Calculated properties

- Al(NH3)Br3 in R3m, no. 160, element: N, hole: half: r2SCAN, with half a hole N K-edge first inflection point (half core hole) 404.3 eV, half-core-hole (HCH) first-peak energy in N K-edge XAS 404.9 eV, N 1s X-ray absorption cross section at the lowest-energy peak with half an electron removed from the core level 3.730 Mb, position of the most intense N K-edge XANES peak in the half-core-hole approximation 404.9 eV